Computed values

formula & system & method & remark & result \\
\hline
hydrogen–carbon neutral-atom pair in isolation & collision: head-on, energy: CM frame, electronic state: lowest found & scalar-relativistic r2SCAN & not checked against measurements & apsis of the collision at 1000 eV 0.0628 Å \\
rubidium–iodine neutral-atom pair in isolation & collision: head-on, energy: CM frame, electronic state: lowest found & scalar-relativistic ωB97M-V & not checked against measurements & apsis of the collision at 1 eV 2.265 Å; apsis of the collision at 3 eV 2.159 Å; apsis of the collision at 10 eV 1.929 Å; apsis of the collision at 30 eV 1.616 Å; apsis of the collision at 100 eV 1.261 Å; apsis of the collision at 300 eV 0.960 Å \\
an isolated pair of neutral Fe and Sb atoms & lowest electronic state found, head-on collision, by centre-of-mass energy & scalar-relativistic CCSD(T) & not checked against measurements; less sure, as one determinant describes the pair poorly & apsis of the collision at 30 eV 1.390 Å; apsis of the collision at 100 eV 1.111 Å \\
copper–bismuth neutral-atom pair in isolation & collision: head-on, energy: CM frame, electronic state: lowest found & scalar-relativistic ωB97M-V & not checked against measurements & apsis of the collision at 300 eV 0.915 Å; apsis of the collision at 1000 eV 0.676 Å; apsis of the collision at 3000 eV 0.4973 Å \\
silicon–chlorine neutral-atom pair in isolation & collision: head-on, energy: CM frame, electronic state: lowest found & scalar-relativistic PBE0 & not checked against measurements & apsis of the collision at 1000 eV 0.4219 Å; apsis of the collision at 3000 eV 0.2563 Å \\
lutetium–iridium neutral-atom pair in isolation & collision: head-on, energy: CM frame, electronic state: lowest found & scalar-relativistic PBE0 & not checked against measurements & apsis of the collision at 300 eV 0.977 Å; apsis of the collision at 1000 eV 0.756 Å; apsis of the collision at 3000 eV 0.577 Å \\
carbon–scandium neutral-atom pair in isolation & collision: head-on, energy: CM frame, electronic state: lowest found & scalar-relativistic Hartree-Fock & not checked against measurements & apsis of the collision at 3 eV 1.415 Å; apsis of the collision at 10 eV 1.163 Å; apsis of the collision at 30 eV 0.942 Å; apsis of the collision at 100 eV 0.723 Å; apsis of the collision at 300 eV 0.526 Å; apsis of the collision at 1000 eV 0.3245 Å \\
palladium–osmium neutral-atom pair in isolation & collision: head-on, energy: CM frame, electronic state: lowest found & scalar-relativistic LDA & not checked against measurements; lacks spin-orbit coupling, which matters here & apsis of the collision at 1 eV 1.796 Å; apsis of the collision at 3 eV 1.732 Å; apsis of the collision at 10 eV 1.595 Å; apsis of the collision at 30 eV 1.410 Å; apsis of the collision at 100 eV 1.178 Å \\
an isolated pair of neutral Rb and Hf atoms & lowest electronic state found, head-on collision, by centre-of-mass energy & scalar-relativistic r2SCAN & not checked against measurements; lacks spin-orbit coupling, which matters here & apsis of the collision at 1 eV 2.405 Å; apsis of the collision at 3 eV 2.128 Å; apsis of the collision at 10 eV 1.802 Å; apsis of the collision at 30 eV 1.506 Å; apsis of the collision at 100 eV 1.191 Å \\
magnesium–nickel neutral-atom pair in isolation & collision: head-on, energy: CM frame, electronic state: lowest found & scalar-relativistic r2SCAN & not checked against measurements & apsis of the collision at 1 eV 1.785 Å; apsis of the collision at 3 eV 1.600 Å; apsis of the collision at 10 eV 1.346 Å; apsis of the collision at 30 eV 1.108 Å; apsis of the collision at 100 eV 0.868 Å; apsis of the collision at 300 eV 0.647 Å \\
gallium–silver neutral-atom pair in isolation & collision: head-on, energy: CM frame, electronic state: lowest found & scalar-relativistic LDA & not checked against measurements & apsis of the collision at 1000 eV 0.624 Å; apsis of the collision at 3000 eV 0.4521 Å \\
bromine–indium neutral-atom pair in isolation & collision: head-on, energy: CM frame, electronic state: lowest found & scalar-relativistic CCSD(T) & not checked against measurements & apsis of the collision at 1 eV 1.890 Å; apsis of the collision at 3 eV 1.818 Å; apsis of the collision at 10 eV 1.657 Å; apsis of the collision at 30 eV 1.435 Å; apsis of the collision at 100 eV 1.152 Å; apsis of the collision at 300 eV 0.913 Å \\
an isolated pair of neutral Sr and Y atoms & lowest electronic state found, head-on collision, by centre-of-mass energy & scalar-relativistic MP2 & not checked against measurements; less sure, as one determinant describes the pair poorly & apsis of the collision at 1 eV 2.738 Å; apsis of the collision at 3 eV 2.297 Å; apsis of the collision at 10 eV 1.844 Å \\
silver–tin neutral-atom pair in isolation & collision: head-on, energy: CM frame, electronic state: lowest found & scalar-relativistic ωB97M-V & not checked against measurements & apsis of the collision at 1 eV 2.044 Å; apsis of the collision at 3 eV 1.930 Å; apsis of the collision at 10 eV 1.729 Å; apsis of the collision at 30 eV 1.498 Å; apsis of the collision at 100 eV 1.229 Å; apsis of the collision at 300 eV 0.973 Å \\
chlorine–lanthanum neutral-atom pair in isolation & collision: head-on, energy: CM frame, electronic state: lowest found & scalar-relativistic MP2 & not checked against measurements & apsis of the collision at 1000 eV 0.590 Å; apsis of the collision at 3000 eV 0.4024 Å \\
carbon–barium neutral-atom pair in isolation & collision: head-on, energy: CM frame, electronic state: lowest found & scalar-relativistic Hartree-Fock & not checked against measurements & apsis of the collision at 1000 eV 0.4418 Å; apsis of the collision at 3000 eV 0.2798 Å \\
potassium–chromium neutral-atom pair in isolation & collision: head-on, energy: CM frame, electronic state: lowest found & scalar-relativistic LDA & not checked against measurements & apsis of the collision at 1000 eV 0.4821 Å; apsis of the collision at 3000 eV 0.3225 Å \\
ruthenium–silver neutral-atom pair in isolation & collision: head-on, energy: CM frame, electronic state: lowest found & scalar-relativistic MP2 & not checked against measurements & apsis of the collision at 1 eV 1.997 Å; apsis of the collision at 3 eV 1.884 Å; apsis of the collision at 10 eV 1.674 Å; apsis of the collision at 30 eV 1.431 Å; apsis of the collision at 100 eV 1.161 Å; apsis of the collision at 300 eV 0.923 Å \\
neon–selenium neutral-atom pair in isolation & collision: head-on, energy: CM frame, electronic state: lowest found & scalar-relativistic MP2 & not checked against measurements & apsis of the collision at 1000 eV 0.440 Å; apsis of the collision at 3000 eV 0.2888 Å \\
an isolated pair of neutral Ca and Nb atoms & lowest electronic state found, head-on collision, by centre-of-mass energy & scalar-relativistic Hartree-Fock & not checked against measurements & apsis of the collision at 1 eV 2.384 Å; apsis of the collision at 3 eV 2.077 Å; apsis of the collision at 10 eV 1.699 Å; apsis of the collision at 30 eV 1.387 Å; apsis of the collision at 100 eV 1.069 Å; apsis of the collision at 300 eV 0.816 Å \\
an isolated pair of neutral Ru and Os atoms & lowest electronic state found, head-on collision, by centre-of-mass energy & scalar-relativistic PBE0 & not checked against measurements; lacks spin-orbit coupling, which matters here & apsis of the collision at 1 eV 1.707 Å; apsis of the collision at 3 eV 1.653 Å; apsis of the collision at 10 eV 1.536 Å; apsis of the collision at 30 eV 1.376 Å; apsis of the collision at 100 eV 1.162 Å \\
an isolated pair of neutral Pd and Cd atoms & lowest electronic state found, head-on collision, by centre-of-mass energy & scalar-relativistic r2SCAN & not checked against measurements & apsis of the collision at 1 eV 2.011 Å; apsis of the collision at 3 eV 1.898 Å; apsis of the collision at 10 eV 1.706 Å; apsis of the collision at 30 eV 1.483 Å; apsis of the collision at 100 eV 1.207 Å; apsis of the collision at 300 eV 0.950 Å \\
chromium–yttrium neutral-atom pair in isolation & collision: head-on, energy: CM frame, electronic state: lowest found & scalar-relativistic r2SCAN & not checked against measurements & apsis of the collision at 1000 eV 0.578 Å; apsis of the collision at 3000 eV 0.3987 Å \\
potassium–lead neutral-atom pair in isolation & collision: head-on, energy: CM frame, electronic state: lowest found & scalar-relativistic CCSD(T) & not checked against measurements; lacks spin-orbit coupling, which matters here & apsis of the collision at 1 eV 2.371 Å; apsis of the collision at 3 eV 2.169 Å; apsis of the collision at 10 eV 1.828 Å; apsis of the collision at 30 eV 1.506 Å; apsis of the collision at 100 eV 1.169 Å \\
bromine–zirconium neutral-atom pair in isolation & collision: head-on, energy: CM frame, electronic state: lowest found & scalar-relativistic LDA & not checked against measurements & apsis of the collision at 1000 eV 0.626 Å; apsis of the collision at 3000 eV 0.4486 Å \\
an isolated pair of neutral C and Ge atoms & lowest electronic state found, head-on collision, by centre-of-mass energy & scalar-relativistic Hartree-Fock & not checked against measurements & apsis of the collision at 1000 eV 0.3663 Å; apsis of the collision at 3000 eV 0.2229 Å \\
an isolated pair of neutral Si and Nb atoms & lowest electronic state found, head-on collision, by centre-of-mass energy & scalar-relativistic Hartree-Fock & not checked against measurements & apsis of the collision at 1000 eV 0.520 Å; apsis of the collision at 3000 eV 0.3462 Å \\
hydrogen–chromium neutral-atom pair in isolation & collision: head-on, energy: CM frame, electronic state: lowest found & scalar-relativistic Hartree-Fock & not checked against measurements & apsis of the collision at 1 eV 1.221 Å; apsis of the collision at 3 eV 1.100 Å; apsis of the collision at 10 eV 0.885 Å; apsis of the collision at 30 eV 0.649 Å; apsis of the collision at 100 eV 0.4365 Å; apsis of the collision at 300 eV 0.2827 Å \\
sodium–germanium neutral-atom pair in isolation & collision: head-on, energy: CM frame, electronic state: lowest found & scalar-relativistic CCSD(T) & not checked against measurements & apsis of the collision at 1000 eV 0.4435 Å; apsis of the collision at 3000 eV 0.2922 Å \\
manganese–tellurium neutral-atom pair in isolation & collision: head-on, energy: CM frame, electronic state: lowest found & scalar-relativistic ωB97M-V & not checked against measurements & apsis of the collision at 1000 eV 0.617 Å; apsis of the collision at 3000 eV 0.4402 Å \\
neon–rubidium neutral-atom pair in isolation & collision: head-on, energy: CM frame, electronic state: lowest found & scalar-relativistic r2SCAN & not checked against measurements & apsis of the collision at 1 eV 2.136 Å; apsis of the collision at 3 eV 1.858 Å; apsis of the collision at 10 eV 1.541 Å; apsis of the collision at 30 eV 1.227 Å; apsis of the collision at 100 eV 0.906 Å; apsis of the collision at 300 eV 0.681 Å \\
carbon–cesium neutral-atom pair in isolation & collision: head-on, energy: CM frame, electronic state: lowest found & scalar-relativistic r2SCAN & not checked against measurements & apsis of the collision at 1 eV 1.785 Å; apsis of the collision at 3 eV 1.638 Å; apsis of the collision at 10 eV 1.415 Å; apsis of the collision at 30 eV 1.185 Å; apsis of the collision at 100 eV 0.914 Å; apsis of the collision at 300 eV 0.661 Å \\